Simulation summary

PBE run on IrSi8Ti7 (space group Pm, monoclinic) finished: density of states within about 0.4 eV of the Fermi level = 0.489 states/eV per atom
LAK run on TaTi3Si4 (space group Pmmm), +1.5% biaxial strain in the (001) plane finished: density of states within about 0.2 eV of the Fermi level = 0.545 states/eV per atom
MS2 run on KNbSe3 (space group R3m, rhombohedral) finished: formation energy = -0.81 eV/atom
PBE+D3(BJ) run on Al2GaN3 (space group P-3m1, trigonal) finished: volume = 10.3 Å³/atom
revPBE+D3(BJ) run on Li2MgPb (space group P63/mmc, hexagonal), (10-10) in-plane biaxial strain of +2.4% finished: calculated band gap = 0.00 eV
PBEsol run on NbO8Ta3 (space group C2/m, monoclinic) (remark: doubtful: the average over energy may be far from the value at the Fermi level itself, and can even change the other way) finished: density of states within about 0.4 eV of the Fermi level = 0.417 states/eV per atom
LDA run on MnO (space group I-4m2, tetragonal) finished: largest spin moment on one atom = 3.307 μB [observed: MnO (phase not stated): ordered moment = 4.58 μB (for Mn, type-II antiferromagnetic phase)]
PBE+U run on BiCo2Na3O6 (space group C2/m, monoclinic) finished: lattice constant a = 5.528 Å, lattice constant b = 9.577 Å, lattice constant c = 5.753 Å, β of the conventional cell = 108.5 °
PBEsol run on Ge3Sn (space group P-3m1, trigonal), under biaxial strain of +1.6% in the (0001) plane, other dimensions fixed (remark: without LO-TO splitting) finished: highest zone-center phonon = 261 cm-1
PBEsol run on SSeTi, free-standing 2D crystal finished: formation energy = -1.24 eV/atom
PBEsol run on PtCu3 (space group Pm-3m) finished: lowest optical phonon at the zone centre (negative if imaginary) = 143.9 cm⁻¹
MACE-MPA-0 (machine-learned potential) run on Cu2GaInO4 (space group P2/m, monoclinic) finished: bulk modulus = 129 GPa
mBJ run on AlGaN3Sc (space group I4mm, tetragonal) finished: hole mass (harmonic mean over directions) = 0.431 m_e
PBEsol run on Cr2N3Zr (space group I4/mmm, tetragonal) (remark: not the ground state) finished: formation energy = -0.90 eV/atom
MACE-MPA-0 (machine-learned potential) run on beta-Y2Si2O7 (space group C2/m), +1.5% uniaxial strain along [010], other dimensions held finished: energy relative to the unstrained cell = 1.718 meV/atom, uniaxial stress, positive in tension = 2.751 GPa
RPBE run on La3Si2 (space group P4/mbm, tetragonal) finished: density of states within about 0.2 eV of the Fermi level = 1.141 states/eV per atom
LDA run on AsBi3GaIn3 (space group Pmm2, orthorhombic) finished: density of states within about 0.2 eV of the Fermi level = 0.129 states/eV per atom
r2SCAN run on NbO4Zr (space group P-4m2, tetragonal), (001) in-plane biaxial strain of +0.75% finished: lattice constant a = 3.602 Å, lattice constant c = 5.110 Å, density = 6.215 g/cm³, mean distance to the nearest neighbour = 2.061 Å, shortest distance from Zr to its first shell of neighbours = 2.076 Å, longest distance from Zr to its first shell of neighbours = 2.076 Å
optB88-vdW run on Al5GaP6 (space group P31m) (remark: doubtful: it includes the strain energy of another functional's geometry) finished: formation energy = -0.69 eV/atom
PET-MAD-S 1.6+D3(BJ) (machine-learned potential) run on AsNb4P5Ta2 (space group Imm2, orthorhombic), [001] axis strained uniaxially by +1% finished: volume = 16.0 Å³/atom
PET-OMat-S (machine-learned potential) run on AlIn5N4P2 (space group Cm, monoclinic) finished: elastic Debye temperature = 355.5 K
PBEsol run on CsRbCl2 (space group P4/mmm) (remark: without LO-TO splitting) finished: highest zone-center phonon = 130 cm-1
PET-MAD-S 1.6 (machine-learned potential) run on HfPtTaZn (space group P4mm, tetragonal) finished: elastic constant C11 = 134.1 GPa, elastic constant C12 = 210.0 GPa, elastic constant C13 = 140.4 GPa, elastic constant C33 = 208.8 GPa, elastic constant C44 = 35.73 GPa
PBE+D3(BJ) run on Mo2S2SeTe (space group P3m1, trigonal), (0001) in-plane biaxial strain of -1.2% finished: strain normal to the (0001) plane = 0.459 %
PBE+U run on BiCoLi2O4 (space group Cm, monoclinic) finished: formation energy = -1.66 eV/atom
PBEsol run on AsGa2P (space group P3m1, trigonal), P3m1 chemical order, 33% hetero-pairs finished: volume = 21.3 Å³/atom
rev-vdW-DF2 run on 1T-Se2Sn, under biaxial strain of +3% in the (0001) plane, other dimensions fixed finished: energy relative to the unstrained cell = 17.01 meV/atom, mean in-plane stress, positive in tension = 3.102 GPa
GW (G₀W₀@PBE) run on AlBP2 (space group P3m1, trigonal) finished: calculated smallest direct gap = 2.047 eV
PBEsol run on CaPd5Se (space group P4/mmm, tetragonal) finished: formation energy = -0.42 eV/atom
r2SCAN run on MoN2W (space group Cc, monoclinic), (001) in-plane biaxial strain of -3% finished: longest distance from N to its first shell of neighbours = 2.231 Å, strain normal to the (001) plane = 2.265 %
r2SCAN run on Pt2Si2Th (space group P4/nmm, tetragonal), (001) in-plane biaxial strain of -2% finished: lowest optical phonon at the zone centre (negative if imaginary) = 69.52 cm⁻¹
PBE+D3(BJ) run on MoSeTe (space group P-6m2, hexagonal) (remark: without LO-TO splitting) finished: highest zone-center phonon = 336 cm-1